{"compound": "amorphous phosphosilicate with a 1:8 phosphorus-to-silicon atom ratio (represented by Si₃₂P₄O₇₄)", "system": "reaction Si-O + H2O → Si-OH + H-O of one molecule with one Si-O bond, in the final state, for one site chosen for a low-lying TS (bond length 1.62 Å, attacked Si neighbors: 4 O, leaving O neighbors: 2 Si, Si–O–Si angle: 132°)", "method": "r²SCAN+rVV10", "remark": "the glass is a bond-switching model", "distance of the departing oxygen atom from the attacked silicon atom [Å]": 2.64, "r(Si_attacked–O_molecule) [Å]": 1.63, "distance between the attacking molecule's oxygen and the transferring hydrogen [Å]": 1.94, "distance between the leaving-group oxygen and the transferring hydrogen [Å]": 0.97}
{"compound": "unpassivated Ru(0001) surface", "system": "reaction SiH3(NiPr2) → SiH3* + NiPr2* (dissociative adsorption), 1.01 nm² slab cell", "method": "RPBE//r²SCAN+rVV10", "remark": "not checked against measurements; other bonds change too", "ΔE_rxn from the separated reactants to the product [eV]": -0.53}
{"compound": "adsorbate-free Si(001)-(2×1) strained biaxially by +1.5% in the surface plane", "system": "reaction SiH2Cl2(g) → SiH2Cl* + Cl* (dissociative adsorption; the two halves go to the two atoms of one dimer) at whichever two nearby dimer atoms give the lowest path (bare Si and bare Si), 2.44 nm² slab cell", "method": "RPBE//r²SCAN+rVV10", "remark": "r2SCAN+rVV10 missed its lab check on barriers; a barrierless path may exist", "forward reaction barrier from the adsorbed state [eV]": 0.19, "TS energy vs. separated reactants [eV]": 0.31, "reverse activation energy [eV]": 1.90, "effective energy barrier (largest climb from any state to any later state on the path) [eV]": 0.31}
{"compound": "amorphous Ga-Zn-O with Ga:Zn = 5:1", "system": "Ga atom (neighbours O at 1.88, 1.88, 1.92, 1.93 and 2.14 Å; nearest metal Ga at 2.85 Å; 4.86 Å from the defect) at an O vacancy (charge +1; the missing O was bonded to 3 Ga; nearest metals Ga at 1.6 Å, Ga at 2.3 Å, Ga at 2.5 Å, Ga at 2.9 Å and Ga at 3.3 Å)", "method": "LAK on r²SCAN geometries", "remark": "not checked against measurements; a learned potential made the glass; it may ionize in a larger cell; the isotropic part lacks core polarization; this form is never the stable one in HSE06", "isotropic average Tr(A)/3 of the ⁶⁹Ga hyperfine tensor [MHz]": 68.5, "gallium-69 principal hyperfine value of least magnitude [MHz]": 67.0, "⁶⁹Ga hyperfine coupling Ayy (intermediate-magnitude principal value) [MHz]": 67.2, "largest-magnitude principal component of the gallium-69 hyperfine interaction [MHz]": 71.3}
{"compound": "gas-phase dissociative ionization e⁻ + MoOCl(NEtMe) → MoOCl⁺ + NEtMe + 2 e⁻", "method": "ωB97M-V//ωB97X-D3(BJ)", "remark": "not checked against measurements; a ground state's spin is unsure", "thermochemical reaction threshold ΔE(0 K) [eV]": 11.59}
{"compound": "Kr + Tc system (two neutral atoms in free space)", "system": "pair energy minus the sum of the isolated-atom energies, lowest state found", "method": "scalar-relativistic MP2", "remark": "not checked against measurements", "interatomic potential at 0.45 Å [eV]": 3260.6, "interatomic potential at 0.5 Å [eV]": 2323.0, "interatomic potential at 0.6 Å [eV]": 1262.9, "interatomic potential at 0.7 Å [eV]": 751.5, "interatomic potential at 0.8 Å [eV]": 471.1, "interatomic potential at 0.9 Å [eV]": 300.7}
{"compound": "V_O defect in amorphous In-Ga-Zn oxide, In/Ga/Zn = 2/1/1", "system": "sample #1 (171 atoms), Fermi level at the CBM, relative to ½O₂", "method": "DD-PBE0", "remark": "a learned potential made the glass; not checked against measurements; corrected for the glass's own relaxation", "sum of the lowest formation energy and the long-range migration barrier, charge +2 [eV]": 4.35}
{"compound": "amorphous InGaZnO4 (cooled at 3 K/ps)", "system": "O atom (bonded to 1 In, 1 Ga and 2 Zn; 3.23 Å from the defect) at an O vacancy (charge +2; the missing O was bonded to 1 In and 2 Ga; nearest metals Ga at 2.4 Å, Zn at 2.7 Å, Ga at 2.7 Å, In at 2.8 Å and Zn at 2.8 Å)", "method": "DFT-r2SCAN", "remark": "such values missed their lab check; a learned potential made the glass", "C_Q(¹⁷O) [MHz]": -1.46, "asymmetry parameter of the nuclear quadrupole interaction": 0.48}
{"compound": "the reaction WO2F* → WOF* + O* on W(110)", "method": "RPBE//rev-vdW-DF2", "intrinsic activation energy of the surface step, from the adsorbed reactant [eV]": 0.03}
{"compound": "arsenic dangling bond with two Ga back-bond neighbors near the interface between Al₂O₃ and As-terminated GaAs(001)", "system": "0.7 Å into the GaAs from interface 1, the upper As-terminated (001) face of GaAs against Al2O3, total charge 0, reaction: among the atoms of As• + H2O, a step that breaks O-H and forms As-H and Al-O", "method": "HISS", "remark": "one path at one site in one model; a more direct path may be much lower; the reactants have a lower arrangement; not checked against measurements", "ΔE‡ (forward) [eV]": 0.45}
{"compound": "O⁺ production in the gas phase through e⁻ + ClO → O⁺ + Cl + 2e⁻", "method": "B2GP-PLYP-D3(BJ)//ωB97X-D3(BJ)", "remark": "not checked against measurements", "thermochemical reaction threshold ΔE(0 K) [eV]": 16.17}
{"compound": "gas-phase negative ion formation via e⁻ + WF₅ → WF₄⁻ + F", "method": "PBE0-D3(BJ)//ωB97X-D3(BJ)", "remark": "not checked against measurements", "thermochemical reaction threshold ΔE(0 K) [eV]": 2.71}
{"compound": "H⁻ + O₂⁺ ion-pair channel of gas-phase HO₂ under electron impact", "system": "parent molecule: hydroperoxyl radical", "method": "ωB97M-V//ωB97X-D3(BJ)", "remark": "not checked against measurements", "thermochemical reaction threshold ΔE(0 K) [eV]": 13.52}
{"compound": "unsupported (001) nanosheet comprising 6 cationic layers of orthorhombic Pca21-Hf₀.₅Zr₀.₅O₂", "system": "polar axis c, Hf and Zr in alternate planes, at -3% biaxial strain, with 1 × (OH⁻ added on the positive face and H⁺ added on the negative face) per 25 Å² cell", "method": "r²SCAN on r²SCAN+rVV10 geometries", "remark": "not checked against measurements; rough, as the bare film leaves this phase", "energy of reaction of the pristine film with H₂O, per charge pair formed on its faces (negative if exothermic) [eV]": -0.407}
{"compound": "originally pristine α-quartz SiO₂(0001) siloxane surface that has adsorbed 3.5 HBr per square nanometer", "system": "lateral cell area of 1.44 nm²", "method": "r²SCAN+rVV10", "remark": "a rebuilt layer, which a real surface needn't reach; from a provisional projection", "bond-averaged H-O ICOHP for added H atoms with O coordination number 1 [eV]": -9.10, "mean ICOBI per H–O bond, added H with 1 O neighbors": 0.77}
{"compound": "Y + Hf system (two neutral atoms in free space)", "system": "lowest electronic state obtained, classical binary collision, repulsive part of the potential only, energy in the centre-of-mass frame", "method": "scalar-relativistic PBE0", "remark": "not checked against measurements", "momentum-transfer cross section at 100 eV [Å²]": 4.99, "momentum-transfer cross section at 300 eV [Å²]": 3.22, "momentum-transfer cross section at 1000 eV [Å²]": 1.83, "momentum-transfer cross section at 3000 eV [Å²]": 1.02}